First-principles data

r²SCAN+rVV10 predicts that a lone H atom on freestanding monolayer h-BN hosting a 21.8° tilt boundary of 5–7 rings with homonuclear B–B bonds (the relaxed defect's two sides differ, and one is called the upper, where it lands from above) has a z − z_mid (height above the sheet's mid-plane) of 1.21 Å, a Bader charge on H of -0.50 e, a local moment of H in the PAW sphere of 0.06 Bohr magnetons, a minimum H(guest)–B(sheet) distance of 1.37 Å, a max. atomic displacement (sheet) of 0.04 Å and a net spin magnetic moment μs of 1 Bohr magnetons.
r²SCAN+rVV10 gives isolated Nb atom on substrate-free single-layer h-BN with a 21.8° misorientation tilt boundary of pentagons and heptagons having homonuclear N-N bonds (where it lands from above) (remark: this method missed its lab check) a Δz from the sheet mid-plane (positive upward) of 2.37 Å.
r²SCAN+rVV10 gives one Nb atom on free-standing monolayer 1T-HfS2 with one S vacancy in the upper face (at the transition state for passing through) a Δz from the sheet mid-plane (positive upward) of 0.37 Å, a Bader charge of Nb of 1.15 e, a Hirshfeld magnetic moment of Nb of 0.77 Bohr magnetons, a total spin moment M_tot of 1 Bohr magnetons, a shortest niobium–sulfur distance of 2.41 Å and a shortest niobium–hafnium distance of 2.90 Å.
r²SCAN+rVV10 predicts that single C atom on free-standing 1L h-BN with a 5-7-7-5 Stone–Wales defect (the relaxed defect's two sides differ, and one is called the upper, at its deepest site) (remark: bonds of the sheet break open; new bonds form within the sheet; the atom heals the defect; a lower state that displaces an atom of the sheet isn't counted) has a z − z_mid (height above the sheet's mid-plane) of 1.62 Å, a Bader charge on C of -0.25 e, a local moment of C in the PAW sphere of 0.81 Bohr magnetons, a minimum C(guest)–N(sheet) distance of 1.61 Å, a minimum C(guest)–B(sheet) distance of 1.81 Å and a max. atomic displacement (sheet) of 1.05 Å.
r²SCAN+rVV10 predicts that one Sr atom on free-standing monolayer 1T-ZrS2 with one S vacancy in the upper face (at its deepest site) has a Δz from the sheet mid-plane (positive upward) of 3.23 Å, a Bader charge of Sr of 1.57 e, a Hirshfeld magnetic moment of Sr of 0.03 Bohr magnetons, a total spin moment M_tot of 2 Bohr magnetons, a shortest strontium–sulfur distance of 2.73 Å and a shortest strontium–zirconium distance of 3.78 Å.